Computed values

| Formula | System | Theory | Remark | Result |
|---|---|---|---|---|
| gas-phase reaction Y(NMe2)3 + NH3 → Y(NH2)(NMe2)2 + HNMe2 | - | transition-state theory on PBE0-D3(BJ) | not checked against measurements; the saddle lies below the separated products; the reactants first form a complex; the barrier from the reactants' complex may be much higher; at the collision or kT/h limit | log10 of the rate per molecule in s⁻¹ at a co-reactant partial pressure of 100 Pa and 400 °C 6.9 |
| gas-phase reaction RuCpEt(CO)2 + H2O → RuEt(OH)(CO)2 + CpH | - | transition-state theory on CCSD(T)//PBE0-D3(BJ) | not checked against measurements; the saddle lies below the separated products; the barrier from the reactants' complex may be much higher | log10 of the rate per molecule in s⁻¹ at a co-reactant partial pressure of 100 Pa and 200 °C -14.2; log10 of the rate per molecule in s⁻¹ at a co-reactant partial pressure of 100 Pa and 300 °C -11.3; log10 of the rate per molecule in s⁻¹ at a co-reactant partial pressure of 100 Pa and 400 °C -9.3 |
| gas-phase reaction ZrI4 + H2S → ZrI3(SH) + HI | - | transition-state theory on CCSD(T)//PBE0-D3(BJ) | not checked against measurements; the barrier from the reactants' complex may be much higher | log10 of the rate per molecule in s⁻¹ at a co-reactant partial pressure of 100 Pa and 200 °C -4.5; log10 of the rate per molecule in s⁻¹ at a co-reactant partial pressure of 100 Pa and 300 °C -3.1; log10 of the rate per molecule in s⁻¹ at a co-reactant partial pressure of 100 Pa and 400 °C -2.1 |
| the gas-phase reaction TaMe5 + H2O → TaMe4(OH) + CH4 | - | transition-state theory on ωB97M-V//PBE0-D3(BJ) | not checked against measurements; the barrier from the reactants' complex may be much higher | log10 of the rate per molecule in s⁻¹ at a co-reactant partial pressure of 100 Pa and 200 °C 0.9; log10 of the rate per molecule in s⁻¹ at a co-reactant partial pressure of 100 Pa and 300 °C 1.2; log10 of the rate per molecule in s⁻¹ at a co-reactant partial pressure of 100 Pa and 400 °C 1.4 |
| gas-phase reaction NbCl5 + H2O → NbCl4(OH) + HCl | - | transition-state theory on r²SCAN-D4//PBE0-D3(BJ) | not checked against measurements; the barrier from the reactants' complex may be much higher | log10 of the rate per molecule in s⁻¹ at a co-reactant partial pressure of 100 Pa and 200 °C 2.4; log10 of the rate per molecule in s⁻¹ at a co-reactant partial pressure of 100 Pa and 300 °C 2.5; log10 of the rate per molecule in s⁻¹ at a co-reactant partial pressure of 100 Pa and 400 °C 2.6 |
| gas-phase reaction Mg(EtCp)2 + H2O → Mg(EtCp)(OH) + EtCpH | - | transition-state theory on CCSD(T)//PBE0-D3(BJ) | not checked against measurements; the saddle lies below the separated products; the barrier from the reactants' complex may be much higher | log10 of the rate per molecule in s⁻¹ at a co-reactant partial pressure of 100 Pa and 200 °C 0.1; log10 of the rate per molecule in s⁻¹ at a co-reactant partial pressure of 100 Pa and 300 °C 0.5; log10 of the rate per molecule in s⁻¹ at a co-reactant partial pressure of 100 Pa and 400 °C 0.9 |
| gas-phase reaction Ta(NMe2)5 + H2 → TaH(NMe2)4 + HNMe2 | - | transition-state theory on ωB97M(2)//PBE0-D3(BJ) | not checked against measurements | log10 of the rate per molecule in s⁻¹ at a co-reactant partial pressure of 100 Pa and 200 °C -6.1; log10 of the rate per molecule in s⁻¹ at a co-reactant partial pressure of 100 Pa and 300 °C -4.4; log10 of the rate per molecule in s⁻¹ at a co-reactant partial pressure of 100 Pa and 400 °C -3.2 |
| gas-phase reaction Se(SiMe3)2 + H2O → Se(SiMe3)(OH) + SiHMe3 | - | transition-state theory on CCSD(T)//PBE0-D3(BJ) | not checked against measurements; the barrier from the reactants' complex may be much higher | log10 of the rate per molecule in s⁻¹ at a co-reactant partial pressure of 100 Pa and 200 °C -41.1; log10 of the rate per molecule in s⁻¹ at a co-reactant partial pressure of 100 Pa and 300 °C -33.4; log10 of the rate per molecule in s⁻¹ at a co-reactant partial pressure of 100 Pa and 400 °C -27.9 |
| gas-phase reaction Fe(acac)3 + NH3 → Fe(NH2)(acac)2 + Hacac | acac: acetylacetonato | transition-state theory on r²SCAN-D4//PBE0-D3(BJ) | not checked against measurements; the saddle lies below the separated products; a ground state's spin is unsure; a lower saddle may have been missed; the barrier from the reactants' complex may be much higher | log10 of the rate per molecule in s⁻¹ at a co-reactant partial pressure of 100 Pa and 200 °C -5.6; log10 of the rate per molecule in s⁻¹ at a co-reactant partial pressure of 100 Pa and 300 °C -4.2; log10 of the rate per molecule in s⁻¹ at a co-reactant partial pressure of 100 Pa and 400 °C -3.2 |
| gas-phase reaction MoI4 + H2 → MoHI3 + HI | - | transition-state theory on CCSD(T)//PBE0-D3(BJ) | not checked against measurements; oxidative addition wasn't searched | log10 of the rate per molecule in s⁻¹ at a co-reactant partial pressure of 100 Pa and 200 °C -9.0; log10 of the rate per molecule in s⁻¹ at a co-reactant partial pressure of 100 Pa and 300 °C -6.5; log10 of the rate per molecule in s⁻¹ at a co-reactant partial pressure of 100 Pa and 400 °C -4.8 |
| gas-phase reaction Se(OtBu)2 + H2O → Se(OH)(OtBu) + tBuOH | - | transition-state theory on PBE0-D3(BJ) | not checked against measurements; the barrier from the reactants' complex may be much higher | log10 of the rate per molecule in s⁻¹ at a co-reactant partial pressure of 100 Pa and 200 °C -11.9; log10 of the rate per molecule in s⁻¹ at a co-reactant partial pressure of 100 Pa and 300 °C -9.4; log10 of the rate per molecule in s⁻¹ at a co-reactant partial pressure of 100 Pa and 400 °C -7.7 |
| the gas-phase reaction InI3 + HF → InFI2 + HI | - | transition-state theory on CCSD(T)//ωB97M-V | not checked against measurements; the saddle lies below the separated products; the barrier from the reactants' complex may be much higher | log10 of the rate per molecule in s⁻¹ at a co-reactant partial pressure of 100 Pa and 200 °C -2.6; log10 of the rate per molecule in s⁻¹ at a co-reactant partial pressure of 100 Pa and 300 °C -1.6; log10 of the rate per molecule in s⁻¹ at a co-reactant partial pressure of 100 Pa and 400 °C -0.8 |
| gas-phase reaction TiCp2Me2 + H2 → TiCp2HMe + CH4 | - | transition-state theory on PBE0-D3(BJ)//ωB97M-V | not checked against measurements | log10 of the rate per molecule in s⁻¹ at a co-reactant partial pressure of 100 Pa and 200 °C -5.9; log10 of the rate per molecule in s⁻¹ at a co-reactant partial pressure of 100 Pa and 300 °C -4.3; log10 of the rate per molecule in s⁻¹ at a co-reactant partial pressure of 100 Pa and 400 °C -3.2 |
| gas-phase reaction TiI4 + H2O → TiI3(OH) + HI | - | transition-state theory on r²SCAN-D4//PBE0-D3(BJ) | not checked against measurements; the barrier from the reactants' complex may be much higher | log10 of the rate per molecule in s⁻¹ at a co-reactant partial pressure of 100 Pa and 200 °C 0.0; log10 of the rate per molecule in s⁻¹ at a co-reactant partial pressure of 100 Pa and 300 °C 0.7; log10 of the rate per molecule in s⁻¹ at a co-reactant partial pressure of 100 Pa and 400 °C 1.2 |
| gas-phase reaction Y(iPr-fmd)3 + H2O → Y(OH)(iPr-fmd)2 + HiPr-fmd | iPr-fmd: N,N'-diisopropylformamidinato | transition-state theory on PBE0-D3(BJ)//ωB97M-V | not checked against measurements; the saddle lies below the separated products; the reactants first form a complex; the barrier from the reactants' complex may be much higher | log10 of the rate per molecule in s⁻¹ at a co-reactant partial pressure of 100 Pa and 200 °C 6.8; log10 of the rate per molecule in s⁻¹ at a co-reactant partial pressure of 100 Pa and 300 °C 6.3; log10 of the rate per molecule in s⁻¹ at a co-reactant partial pressure of 100 Pa and 400 °C 5.9 |
| gas-phase reaction RuCpEt(CO)2 + NH3 → RuCp(NH2)(CO)2 + C2H6 | - | transition-state theory on r²SCAN-D4//PBE0-D3(BJ) | not checked against measurements; the barrier from the reactants' complex may be much higher | log10 of the rate per molecule in s⁻¹ at a co-reactant partial pressure of 100 Pa and 200 °C -20.8; log10 of the rate per molecule in s⁻¹ at a co-reactant partial pressure of 100 Pa and 300 °C -16.7; log10 of the rate per molecule in s⁻¹ at a co-reactant partial pressure of 100 Pa and 400 °C -13.8 |